First-principles data

compound & symmetry & case & theory & remark & result \\
\hline
zinc-blende CdTe & F-43m & Zr on Cd's site, net spin 0 μB at charge +2 and 1 μB at charge +1 & HISS & such barriers missed their lab check, and real ones can be far lower & classical e⁻ capture barrier (CCD curve crossing, q_initial = +2) 0.45 eV; Marcus activation energy for electron capture by the defect in charge state +2 0.44 eV; E_b,p (classical, CC diagram, q = +1 before capture) 0.28 eV; Marcus hole-capture barrier, q = +1 0.24 eV \\
an intermediate of the gas-phase ligand exchange Mo(CH3)2Cl2 + Al(CH3)3 → Mo(CH3)3Cl + Al(CH3)2Cl & - & triplet, with both the old and the new bonds & ωB97X-D3(BJ) & - & Al–Cl separation for the bond created by the reaction 2.23 Å; Mayer bond order of the Al–Cl bond formed in the reaction 0.69 \\
bilayer of MoSiGeN4 (N-Ge-N-Mo-N-Si-N from the bottom) on MoSiGeN4 (N-Si-N-Mo-N-Ge-N from the bottom) with its upper layer shifted 1/6 of the cell's long diagonal from AbBcBbA AbBcBbA stacking & - & sites lettered from the bottom, anions in capitals, AbBcBbA BcCaCcB is at 1/3 & r2SCAN+rVV10 & not checked against measurements & energy difference from the AbBcBbA BcCaCcB stacking 44.56 meV per unit cell; van der Waals gap (distance between facing atomic planes) 3.126 Å; electrostatic potential jump from the vacuum below to the vacuum above 18.0 mV \\
α-cristobalite SiO2(101) with 4.9 single silanols per nm² & - & etch step (*CH2)2(*O)SiF + HF(g) + H2O(g) → (*CH2)2SiF2 + *OH + H2O(g) (HF breaking the Si-O back bond, with H2O as the proton's relay; CH2 in place of two of the site's O neighbours), 1.63 nm² cell & rev-vdW-DF2//r2SCAN+rVV10 & r2SCAN+rVV10 missed its lab check on barriers; a higher saddle may lie on the way; a lower path may exist; the saddle covers only a later part of the step; the saddle covers only part of the step & reverse barrier height measured from the adsorbed product state 1.60 eV \\
Ru(EtCp)2 adsorbed on aminated monoclinic HfO2(001), with 3.8 bridging NH2 and 3.8 bridging OH per nm² & - & molecular adsorption, coverage 0.95 nm⁻² & r2SCAN+rVV10 & the surface is metastable, as it has a lower form & net Bader charge of the adsorbate -0.01 e; vacuum-level change caused by the adsorbate -0.06 eV \\
zinc-blende gallium phosphide & - & S-on-P substitution (SP), lowest-energy structure taken separately for each charge & DD-r2SCAN & not checked against measurements & diagonal component of the isotropic elastic dipole tensor, P_11 = P_22 = P_33 (charge state +1, E_F at VBM, positive for lattice expansion) 1.2 eV \\
Al-P bond oxidation in an aqueous medium with H₂O₂ as the oxidizing agent (AlP represented by an AlCl₂(H₂O)-PH₂ cluster) & - & multistep oxidation in 1 M etchant with 3 extra explicit solvent waters & ωB97M-V/SMD//B3LYP-D4 & this method missed its lab check; probably too high, as this functional overestimates saddles with a long O-O bond; includes the metal's uptake of water; the metal may hold too few waters & Gibbs energy of the fourth transition state relative to the separated reactants (P-O forms, Al-P breaks, O-O breaks and 2 H transfers, 25 °C) 20.3 kJ/mol \\
the gas-phase abstraction SiH(CH3)3 + Br → SiH(CH2)(CH3)2 + HBr & - & - & collision-limit rate theory on CCSD(T)//ωB97X-D3(BJ) & this method's rates of abstraction were about tenfold off measurements; no saddle was found, and the real rate may be far lower; a second search found a slower path, over a saddle & upper bound on log10 k_HPL at 100 °C (k in cm³/molecule/s) -15.2; upper bound on log10 k_HPL at 200 °C (k in cm³/molecule/s) -13.5; upper bound on log10 k_HPL at 300 °C (k in cm³/molecule/s) -12.4; upper bound on log10 k_HPL at 400 °C (k in cm³/molecule/s) -11.6 \\